First-principles data

When a Be substitutional on Al neighboring a Sc substitutional on Al (Be_{Al}–Sc_{Al}) in aluminium nitride (AlN) (charge 0, spin 1/2, about C1 symmetry, nucleus: N with 4 Al at 1.89 to 1.90 Å, 2.88 Å from the atom with the most spin) is calculated with r2SCAN on HSE06 geometries (remark: in a test radical the isotropic part was over 25% off the all-electron value), the isotropic hyperfine parameter A_iso of ¹⁴N is 4.76 MHz and the nitrogen-14 anisotropic hyperfine parameter (A∥ − a)/2 is 2.83 MHz.

We ran DD-PBE0 on HSE06 geometries on a C substitutional on Si neighboring a Ge substitutional on Si (C_{Si}–Ge_{Si}) in beta-trisilicon tetranitride (space group P63/m) (charge +1, spin 1/2, about C1 symmetry, nucleus: N with 3 Si at 1.74 to 1.75 Å, 2.79 Å from the atom with the most spin) and found that its isotropic hyperfine parameter A_iso of ¹⁴N is 5.98 MHz, its nitrogen-14 anisotropic hyperfine parameter (A∥ − a)/2 is 3.62 MHz, its e²Qq/h (¹⁴N) is -1.93 MHz and its Voronoi spin population of the atom is 0.061 electrons.

We ran PBEsol on HSE06 geometries on a Ca substitutional on Ga neighboring a Li substitutional on Ga (Ca_{Ga}–Li_{Ga}) in gallium mononitride (GaN) (charge -2, spin 1/2, about Cs symmetry, nucleus: N with 2 Ga at 1.90 Å, 1 Li at 2.07 Å and 1 Ca at 2.19 Å, with the most spin) and found that its isotropic hyperfine parameter A_iso of ¹⁴N is 19.6 MHz, its nitrogen-14 anisotropic hyperfine parameter (A∥ − a)/2 is 28.0 MHz, its e²Qq/h (¹⁴N) is 3.07 MHz and its Voronoi spin population of the atom is 0.614 electrons.

We ran HSE06 on a C substitutional on N neighboring a Si substitutional on B (C_{N}–Si_{B}) in zinc-blende boron nitride (charge +1, spin 1/2, about C3v symmetry, nucleus: N with 4 B at 1.56 Å, 4.95 Å from the atom with the most spin, mean of 3 alike) (remark: probably depends on the cell's size) and found that its isotropic hyperfine parameter A_iso of ¹⁴N is 0.98 MHz, its nitrogen-14 anisotropic hyperfine parameter (A∥ − a)/2 is 0.96 MHz, its e²Qq/h (¹⁴N) is 0.10 MHz, its Voronoi spin population of the atom is 0.014 electrons, its net s-electron spin within the atom's projector augmented-wave sphere is 0.001 electrons and its integrated p spin density inside the atomic PAW sphere is 0.012 electrons.

When N on O's site next to Zn on Al's site in alpha-Al2O3 (space group R-3c) (charge 0, spin 1, about C1 symmetry, nucleus: N with 3 Al at 1.90 to 2.23 Å and 1 Zn at 2.28 Å, part of the defect and with the most spin) is calculated with HSE06, the isotropic hyperfine parameter A_iso of ¹⁴N is 15.2 MHz, the nitrogen-14 anisotropic hyperfine parameter (A∥ − a)/2 is -19.8 MHz, the e²Qq/h (¹⁴N) is -6.21 MHz, the η_EFG is 0.09, the Voronoi spin population of the atom is 1.553 electrons and the net s-electron spin within the atom's projector augmented-wave sphere is 0.032 electrons.

When N on O's site next to Y on Hf's site in HfSiO4 (space group I41/amd) (charge 0, spin 1, about Cs symmetry, nucleus: N with 1 Si at 1.77 Å, 1 Hf at 2.23 Å and 1 Y at 2.68 Å, part of the defect and with the most spin) is calculated with HSE06, the isotropic hyperfine parameter A_iso of ¹⁴N is 19.5 MHz, the nitrogen-14 anisotropic hyperfine parameter (A∥ − a)/2 is -20.9 MHz, the e²Qq/h (¹⁴N) is -5.34 MHz, the η_EFG is 0.00, the Voronoi spin population of the atom is 1.688 electrons and the net s-electron spin within the atom's projector augmented-wave sphere is 0.036 electrons.

When a N substitutional on O neighboring a Zn substitutional on In (N_{O}–Zn_{In}) in bixbyite diindium trioxide (space group Ia-3) (charge +3, spin 1/2, on the In site with 6 O at a mean 2.19 Å, about C1 symmetry, nucleus: N with 2 O at 1.33 Å and 1 Zn at 1.93 Å, part of the defect and with the most spin) is calculated with DD-PBE0 on HSE06 geometries, the isotropic hyperfine parameter A_iso of ¹⁴N is 41.3 MHz, the nitrogen-14 anisotropic hyperfine parameter (A∥ − a)/2 is 36.4 MHz, the e²Qq/h (¹⁴N) is 4.76 MHz and the Voronoi spin population of the atom is 0.587 electrons.

When a Mn substitutional on Si (Mn_{Si}) in sinoite (disilicon dinitride oxide) (charge -1, spin 2, about C1 symmetry, nucleus: N with 2 Si at 1.67 Å and 1 Mn at 1.96 Å, 1.96 Å from the atom with the most spin) is calculated with DD-PBE0 on HSE06 geometries, the isotropic hyperfine parameter A_iso of ¹⁴N is 3.61 MHz, the nitrogen-14 anisotropic hyperfine parameter (A∥ − a)/2 is 0.53 MHz, the e²Qq/h (¹⁴N) is -1.46 MHz and the Voronoi spin population of the atom is 0.070 electrons.